compound  space group  case  method  remark  energy of formation [eV]
orthorhombic Zn2MgO3  Pmm2, orthorhombic  neutral vacancy on the oxygen sublattice (site 2 of 4), 24-atom supercell, elemental reference states  r2SCAN meta-GGA  -  4.63
YNiO3  Pnma  neutral Y vacancy, 40-atom cell, from the pure elements  r2SCAN meta-GGA  doubtful: it includes the strain energy of another functional's geometry  12.79
trigonal HgCdTe2  P3m1, trigonal  neutral vacancy on the cadmium sublattice, 36-atom supercell, elemental reference states  DFT (PBEsol)  -  2.12
lautite (CuAsS)  Pnma  neutral S vacancy, 24-atom cell, from the pure elements  r2SCAN meta-GGA  -  2.00
trigonal B3As2Sb  P3m1, trigonal  neutral vacancy on the arsenic sublattice (site 1 of 2), 24-atom supercell, elemental reference states  DFT (PBEsol)  -  4.35
GeSi4C5  I-4m2  neutral C interstitial, 50-atom cell, from the pure elements  DFT (PBEsol)  doubtful: it includes the strain energy of another functional's geometry  6.13
trigonal MoW2NbS8  P3m1, trigonal  neutral vacancy on the sulfur sublattice (site 3 of 8), 36-atom supercell, elemental reference states  PBE+rVV10L  doubtful: it includes the strain energy of another functional's geometry  2.45
In2GaAlN4  I-4  neutral Ga-on-In antisite (site 1 of 2), 32-atom cell, from the pure elements  PET-MAD-S 1.6 (machine-learned potential)  -  -0.79
trigonal NiFeMn  P3m1, trigonal  neutral iron-on-manganese antisite defect, 27-atom supercell, elemental reference states  PET-OMat-S (machine-learned potential)  -  0.05
trigonal ZnCdSe2  P3m1, trigonal  neutral vacancy on the cadmium sublattice (site 1 of 2), 32-atom supercell, elemental reference states  PET-OMat-S (machine-learned potential)  -  2.68
monoclinic SnSi7C8  Pm, monoclinic  neutral interstitial carbon, 32-atom supercell, elemental reference states  MACE-MPA-0 (machine-learned potential)  -  3.43
InSbSe3  -  neutral vacancy on the selenium sublattice (next to 4 In and 2 Sb) in a sheet, 20-atom supercell, elemental reference states  PET-OMat-S (machine-learned potential)  -  1.57
orthorhombic TiZrSi2  Pmn2_1, orthorhombic  neutral vacancy on the titanium sublattice, 32-atom supercell, elemental reference states  PET-OMat-S (machine-learned potential)  -  3.02
MgCu4Sn  F-43m  neutral Cu vacancy, 24-atom cell, from the pure elements  r2SCAN meta-GGA  -  1.14
trigonal SnAgSc  P31m, trigonal  neutral vacancy on the scandium sublattice, 27-atom supercell, elemental reference states  r2SCAN meta-GGA  -  2.65
trigonal VTa2N3  P3, trigonal  neutral vacancy on the tantalum sublattice (site 4 of 4), 36-atom supercell, elemental reference states  PET-OMAD-S (machine-learned potential)  -  4.39
tetragonal MnLiAs  P4/nmm, tetragonal  neutral vacancy on the manganese sublattice, 24-atom supercell, elemental reference states  PET-OMat-S (machine-learned potential)  -  1.06
rhombohedral Ti3Zr2N5  R-3m, rhombohedral  neutral vacancy on the titanium sublattice (site 1 of 2), 40-atom supercell, elemental reference states  r2SCAN meta-GGA  -  3.55
hexagonal MoWTe4  P-6m2, hexagonal  neutral tungsten-on-tellurium antisite defect (next to 3 W), 24-atom supercell, elemental reference states  rev-vdW-DF2  -  4.42
trigonal SnGe  P3m1, trigonal  neutral vacancy on the tin sublattice (site 1 of 3), Ge-rich limit, 24-atom supercell  r2SCAN meta-GGA  doubtful: it includes the strain energy of another functional's geometry  2.71
monoclinic SnSiO4  P2, monoclinic  neutral vacancy on the tin sublattice (site 1 of 2), 36-atom supercell, elemental reference states  r2SCAN meta-GGA  doubtful: it includes the strain energy of another functional's geometry  9.09
2H-WSe2  -  neutral vacancy on the tungsten sublattice, Se-rich limit, 24-atom supercell  DFT (PBE)  doubtful: it includes the strain energy of another functional's geometry  2.93
theta-Al2O3  -  neutral vacancy on the oxygen sublattice (site 1 of 3), O-rich limit, 30-atom supercell  MACE-MPA-0 (machine-learned potential)  -  7.46
perovskite TaKO3  -  neutral vacancy on the tantalum sublattice, 35-atom supercell, elemental reference states  MACE-MPA-0 (machine-learned potential)  -  16.91